Relaxed structures from a DFT study of CH2C(CH2)NCCH2 adsorbed on Co/Si-terminated CoSi2(110)

They can include metastable forms and reference structures, such as a clean host or a free molecule. Learned potentials proposed many of the starting structures, and made any amorphous part.

A slab (C5Co30H6NSi60), relaxed in rev-vdW-DF2 with the first 54 atoms held:
102
Lattice="11.3475 0 0 -3.7825 10.6985 0 0 0 22.5" pbc="T T F"
Co 0 0 6
Si 6.935 0.446 6
Si 9.456 1.337 6
Co 5.043 1.783 6
Si 0.63 2.229 6
Si 3.152 3.12 6
Co -1.261 3.566 6
Si 5.674 4.012 6
Si 8.195 4.904 6
Co 3.783 5.349 6
Si -0.63 5.795 6
Si 1.891 6.687 6
Co -2.522 7.132 6
Si 4.413 7.578 6
Si 6.935 8.47 6
Co 2.522 8.915 6
Si -1.891 9.361 6
Si 0.63 10.253 6
Si 1.261 0.446 7.891
Co 8.195 0.892 7.891
Si 3.783 1.337 7.891
Si 6.304 2.229 7.891
Co 1.891 2.675 7.891
Si 8.826 3.12 7.891
Si 0 4.012 7.891
Co 6.935 4.458 7.891
Si 2.522 4.904 7.891
Si 5.043 5.795 7.891
Co 0.63 6.241 7.891
Si 7.565 6.687 7.891
Si -1.261 7.578 7.891
Co 5.674 8.024 7.891
Si 1.261 8.47 7.891
Si 3.782 9.361 7.891
Co -0.63 9.807 7.891
Si 6.304 10.253 7.891
Co 0 0 9.783
Si 6.935 0.446 9.783
Si 9.456 1.337 9.783
Co 5.043 1.783 9.783
Si 0.63 2.229 9.783
Si 3.152 3.12 9.783
Co -1.261 3.566 9.783
Si 5.674 4.012 9.783
Si 8.195 4.904 9.783
Co 3.783 5.349 9.783
Si -0.63 5.795 9.783
Si 1.891 6.687 9.783
Co -2.522 7.132 9.783
Si 4.413 7.578 9.783
Si 6.935 8.47 9.783
Co 2.522 8.915 9.783
Si -1.891 9.361 9.783
Si 0.63 10.253 9.783
Co 8.204 0.882 11.642
Co 1.917 2.722 11.635
Co 0.648 6.235 11.618
Co -0.652 9.797 11.611
Si 1.277 0.485 11.651
Si 3.758 1.32 11.652
Si 6.309 2.182 11.661
Si 8.835 3.099 11.667
Si 0 4.022 11.67
Co 6.922 4.438 11.726
Si 5.036 5.779 11.706
Si -1.251 7.572 11.696
Co 5.704 8.016 11.737
Si 1.251 8.47 11.686
Si 3.768 9.383 11.662
Si 6.316 10.275 11.688
Si 2.566 4.939 11.753
Si 7.624 6.704 11.77
Si 4.26 7.617 13.372
Co 0.052 0.096 13.503
Si 6.915 0.439 13.503
Si 9.477 1.378 13.518
Co 4.982 1.69 13.499
Si 0.659 2.3 13.544
Co -1.254 3.605 13.53
Si 5.575 3.844 13.467
Si 8.223 4.939 13.506
Si -1.882 9.431 13.548
Si 3.135 3.111 13.563
Si -0.544 5.788 13.558
Si 1.82 6.675 13.579
Si 6.996 8.579 13.561
Co 2.476 8.927 13.554
Si 0.546 10.201 13.551
Co 3.811 5.466 13.715
Co -2.349 7.181 13.679
N 7.121 5.505 14.894
C 5.875 4.959 14.962
C 7.595 6.775 15.353
C 6.686 7.967 15.379
H 5.647 7.751 15.648
C 4.726 5.325 15.688
C -2.418 6.86 15.782
H 4.042 4.515 15.954
H -1.889 5.945 16.05
H 7.076 8.734 16.063
H -2.095 7.765 16.297
H 4.737 6.149 16.407

A slab (C5Co30H6NSi60), relaxed in rev-vdW-DF2 with the first 54 atoms held:
102
Lattice="11.3475 0 0 -3.7825 10.6985 0 0 0 22.5" pbc="T T F"
Co 0 0 6
Si 6.935 0.446 6
Si 9.456 1.337 6
Co 5.043 1.783 6
Si 0.63 2.229 6
Si 3.152 3.12 6
Co -1.261 3.566 6
Si 5.674 4.012 6
Si 8.195 4.904 6
Co 3.783 5.349 6
Si -0.63 5.795 6
Si 1.891 6.687 6
Co -2.522 7.132 6
Si 4.413 7.578 6
Si 6.935 8.47 6
Co 2.522 8.915 6
Si -1.891 9.361 6
Si 0.63 10.253 6
Si 1.261 0.446 7.891
Co 8.195 0.892 7.891
Si 3.783 1.337 7.891
Si 6.304 2.229 7.891
Co 1.891 2.675 7.891
Si 8.826 3.12 7.891
Si 0 4.012 7.891
Co 6.935 4.458 7.891
Si 2.522 4.904 7.891
Si 5.043 5.795 7.891
Co 0.63 6.241 7.891
Si 7.565 6.687 7.891
Si -1.261 7.578 7.891
Co 5.674 8.024 7.891
Si 1.261 8.47 7.891
Si 3.782 9.361 7.891
Co -0.63 9.807 7.891
Si 6.304 10.253 7.891
Co 0 0 9.783
Si 6.935 0.446 9.783
Si 9.456 1.337 9.783
Co 5.043 1.783 9.783
Si 0.63 2.229 9.783
Si 3.152 3.12 9.783
Co -1.261 3.566 9.783
Si 5.674 4.012 9.783
Si 8.195 4.904 9.783
Co 3.783 5.349 9.783
Si -0.63 5.795 9.783
Si 1.891 6.687 9.783
Co -2.522 7.132 9.783
Si 4.413 7.578 9.783
Si 6.935 8.47 9.783
Co 2.522 8.915 9.783
Si -1.891 9.361 9.783
Si 0.63 10.253 9.783
Co 8.179 0.905 11.634
Co 1.859 2.637 11.602
Co 6.971 4.453 11.592
Si 5.099 5.795 11.644
Co 5.622 8.043 11.614
Si 1.235 0.438 11.677
Si 3.775 1.378 11.652
Si 6.312 2.254 11.679
Si 8.855 3.131 11.701
Si 0.005 4.006 11.678
Si 2.543 4.835 11.67
Si 7.534 6.706 11.657
Si -1.306 7.575 11.73
Si 1.288 8.467 11.708
Si 3.739 9.376 11.738
Co -0.605 9.803 11.738
Si 6.279 10.268 11.674
Co 0.673 6.248 11.8
Si 0.751 10.449 13.432
Si 9.445 1.357 13.54
Co 5.008 1.989 13.549
Co 4.023 5.056 13.461
Si 2.218 6.518 13.498
Si 6.758 8.527 13.548
Co 7.551 10.681 13.542
Si 6.946 0.552 13.582
Si 0.603 2.232 13.565
Si 2.966 3.01 13.564
Co -1.238 3.626 13.55
Si 8.213 4.944 13.552
Si -0.715 5.893 13.585
Co 8.591 7.174 13.592
Si 4.46 7.502 13.579
Co 2.453 8.959 13.633
Si -1.857 9.446 13.636
Si 6.036 4.043 13.707
N -0.391 7.164 14.929
C -1.525 8.058 14.915
C 1.746 6.307 15.357
C 0.84 7.467 15.373
H 1.252 5.357 15.598
C 1.339 8.793 15.554
C -2.625 7.603 15.672
H 0.588 9.552 15.805
H 2.657 6.456 15.948
H 7.939 8.297 15.977
H 2.241 8.883 16.168
H 8.845 6.719 16.305

A slab (C5Co30H6NSi60), relaxed in rev-vdW-DF2 with the first 54 atoms held:
102
Lattice="11.3475 0 0 -3.7825 10.6985 0 0 0 22.5" pbc="T T F"
Co 0 0 6
Si 6.935 0.446 6
Si 9.456 1.337 6
Co 5.043 1.783 6
Si 0.63 2.229 6
Si 3.152 3.12 6
Co -1.261 3.566 6
Si 5.674 4.012 6
Si 8.195 4.904 6
Co 3.783 5.349 6
Si -0.63 5.795 6
Si 1.891 6.687 6
Co -2.522 7.132 6
Si 4.413 7.578 6
Si 6.935 8.47 6
Co 2.522 8.915 6
Si -1.891 9.361 6
Si 0.63 10.253 6
Si 1.261 0.446 7.891
Co 8.195 0.892 7.891
Si 3.783 1.337 7.891
Si 6.304 2.229 7.891
Co 1.891 2.675 7.891
Si 8.826 3.12 7.891
Si 0 4.012 7.891
Co 6.935 4.458 7.891
Si 2.522 4.904 7.891
Si 5.043 5.795 7.891
Co 0.63 6.241 7.891
Si 7.565 6.687 7.891
Si -1.261 7.578 7.891
Co 5.674 8.024 7.891
Si 1.261 8.47 7.891
Si 3.782 9.361 7.891
Co -0.63 9.807 7.891
Si 6.304 10.253 7.891
Co 0 0 9.783
Si 6.935 0.446 9.783
Si 9.456 1.337 9.783
Co 5.043 1.783 9.783
Si 0.63 2.229 9.783
Si 3.152 3.12 9.783
Co -1.261 3.566 9.783
Si 5.674 4.012 9.783
Si 8.195 4.904 9.783
Co 3.783 5.349 9.783
Si -0.63 5.795 9.783
Si 1.891 6.687 9.783
Co -2.522 7.132 9.783
Si 4.413 7.578 9.783
Si 6.935 8.47 9.783
Co 2.522 8.915 9.783
Si -1.891 9.361 9.783
Si 0.63 10.253 9.783
Si 6.392 2.289 11.528
Co 8.191 0.889 11.608
Co 6.927 4.5 11.631
Co 0.613 6.229 11.597
Co 5.695 7.976 11.587
Si 6.271 10.212 11.609
Si 1.198 0.437 11.736
Si 8.813 3.154 11.654
Si -0.007 4.021 11.678
Si 2.512 4.909 11.71
Si 5.023 5.79 11.695
Si 7.61 6.714 11.708
Si -1.254 7.59 11.679
Si 1.275 8.429 11.704
Si 3.829 9.332 11.656
Si 3.839 1.355 11.753
Co 1.926 2.662 11.841
Co -0.606 9.832 11.826
Co 5.394 1.857 13.376
Si 9.311 1.457 13.516
Co 10.018 3.612 13.524
Si 8.156 4.974 13.547
Si -0.656 5.824 13.542
Co 2.706 8.671 13.507
Si 0.967 10.266 13.477
Si 7.105 0.246 13.604
Si 0.494 2.254 13.555
Si 3.385 3.109 13.635
Si 5.682 4.168 13.611
Co 3.734 5.488 13.574
Si 1.713 6.583 13.601
Co -2.489 7.223 13.57
Si 6.908 8.435 13.563
Si -1.989 9.486 13.61
Co 7.256 10.648 13.561
Si 4.693 7.573 13.654
N 1.986 0.192 14.942
C 0.771 0.947 14.895
C 3.12 0.755 15.318
C 0.468 10.53 15.363
C 3.227 2.222 15.463
C 11.05 0.381 15.622
H 0.179 9.554 15.781
H 5.135 0.229 15.874
H 10.203 0.997 15.93
H 2.33 2.655 15.931
H 4.124 2.519 16.023
H 7.465 10.211 16.257
